Simulation summary

crystal, symmetry, system, method, remark, result
rutile titanium(IV) oxide, #136, "substitutional ruthenium impurity at the titanium site, N↑ − N↓ equivalent to 1 μB at q = +3 and 2 μB at q = +2", DD-r2SCAN, "depends on the cell's size; from an extrapolated curve; such barriers missed their lab check, and real ones can be far lower", "classical barrier to electron trapping by the defect in charge state +3, from configuration-coordinate curves 2.15 eV; Marcus activation energy for electron capture by the defect in charge state +3 1.90 eV"
alpha-aluminum(III) oxide, #167, "substitutional hafnium impurity at the aluminum site paired with the hydrogen interstitial, N↑ − N↓ equivalent to 1 μB at q = +1 and 0 μB at q = 0", HISS, "one charge is never the lowest (negative U); such barriers missed their lab check, and real ones can be far lower", "classical barrier to electron trapping by the defect in charge state +1, from configuration-coordinate curves 2.21 eV; Marcus activation energy for electron capture by the defect in charge state +1 1.92 eV; classical hole-capture energy barrier from the crossing of the configuration-coordinate curves, initial charge 0 0.57 eV; Marcus activation energy for hole capture by the defect in charge state 0 0.46 eV"
β-gallium sesquioxide, #12, "substitutional sulfur impurity at the oxygen site paired with a gallium vacancy defect, Ga site: 4-fold O coordination, mean distance 1.84 Å, O site: 3-fold Ga coordination, mean distance 1.91 Å, net moment 0 μB (q = -1) and 1 μB (q = -2), metastable geometry for q = -1", DFT-HSE06, "the same atoms are lower as another defect; a lower electronic state was found; one charge is never the lowest (negative U); one vibration describes it poorly; the host also self-traps holes; such barriers missed their lab check, and real ones can be far lower", "classical hole-capture energy barrier from the crossing of the configuration-coordinate curves, initial charge -2 0.17 eV"
indium gallium zinc oxide (InGaZnO4), #10, "substitutional aluminum impurity at the gallium site paired with the fluorine interstitial, ordered-cation model, N↑ − N↓ equivalent to 1 μB at q = 0 and 0 μB at q = -1", DFT-r2SCAN, "such barriers missed their lab check, and real ones can be far lower", "classical barrier to electron trapping by the defect in charge state 0, from configuration-coordinate curves 0.51 eV"
α-quartz silicon(IV) oxide, -, "substitutional carbon impurity at the silicon site paired with an oxygen vacancy defect, total magnetic moment 0 μB for q = 0 and 1 μB for q = -1, metastable configuration at q = 0", DFT-HSE06, "it has rearranged away from the named sites; such barriers missed their lab check, and real ones can be far lower", "classical barrier to electron trapping by the defect in charge state 0, from configuration-coordinate curves 0.15 eV; Marcus activation energy for electron capture by the defect in charge state 0 0.15 eV; Marcus activation energy for hole capture by the defect in charge state -1 1.97 eV"
indium monophosphide (InP), -, "substitutional chromium impurity at the indium site, N↑ − N↓ equivalent to 2 μB at q = +1 and 3 μB at q = 0", HISS, "may be a broken-symmetry spin state; from an extrapolated curve; such barriers missed their lab check, and real ones can be far lower", "classical barrier to electron trapping by the defect in charge state +1, from configuration-coordinate curves 2.31 eV"
bixbyite In2O3, Ia-3, "Ag on In's site, on the In site with 6 O neighbours at a mean 2.18 Å, net spin 1 μB at charge +1 and 0 μB at charge 0, in a metastable form at charge 0", DFT-HSE06, "a lower electronic state was found; such barriers missed their lab check, and real ones can be far lower", "classical barrier to electron trapping by the defect in charge state +1, from configuration-coordinate curves 0.09 eV; Marcus activation energy for electron capture by the defect in charge state +1 0.13 eV"
zinc monoxide (ZnO), -, "substitutional arsenic impurity at the oxygen site, total magnetic moment 0 μB for q = +5 and 1 μB for q = +4, metastable configuration at q = +5", DD-r2SCAN, "it has rearranged away from the named sites; one charge is never the lowest (negative U); the same atoms are lower as another defect; an unsure charge correction; one vibration describes it poorly; from an extrapolated curve; such barriers missed their lab check, and real ones can be far lower", "classical barrier to electron trapping by the defect in charge state +5, from configuration-coordinate curves 0.00 eV; Marcus activation energy for electron capture by the defect in charge state +5 0.01 eV; Marcus activation energy for hole capture by the defect in charge state +4 0.06 eV"
wurtzite GaN, P63mc, "Li on Ga's site next to Mg on Ga's site, net spin 2 μB at charge +1 and 1 μB at charge 0", DFT-HSE06, "the same atoms are lower as another defect; such barriers missed their lab check, and real ones can be far lower", "classical barrier to electron trapping by the defect in charge state +1, from configuration-coordinate curves 0.68 eV"
4H-carborundum, -, "substitutional germanium impurity at the silicon site paired with a silicon-on-carbon antisite, hk pair with h on the Si sublattice and k on the C sublattice, net magnetic moment 1 μB when the charge is +1 and 0 μB when it is 0", DD-r2SCAN, "the same atoms are lower as another defect; from an extrapolated curve; such barriers missed their lab check, and real ones can be far lower", "classical hole-capture energy barrier from the crossing of the configuration-coordinate curves, initial charge 0 0.02 eV"
bixbyite yttrium sesquioxide, -, "substitutional bismuth impurity at the yttrium site, Y sublattice position coordinated by 6 O atoms, mean separation 2.28 Å, total spin magnetization 1 μB (charge state -1), 0 μB (charge state -2), metastable state of the -2 defect", DD-r2SCAN, "one charge is never the lowest (negative U); such barriers missed their lab check, and real ones can be far lower", "classical barrier to electron trapping by the defect in charge state -1, from configuration-coordinate curves 0.00 eV; Marcus activation energy for electron capture by the defect in charge state -1 0.00 eV"
beta-Si3N4, P63/m, "Ti on Si's site next to interstitial H, net spin 1 μB at charge 0 and 0 μB at charge -1, in a metastable form at charge -1", DD-r2SCAN, "a lower electronic state was found; such barriers missed their lab check, and real ones can be far lower", "classical barrier to electron trapping by the defect in charge state 0, from configuration-coordinate curves 0.06 eV; Marcus activation energy for electron capture by the defect in charge state 0 0.01 eV"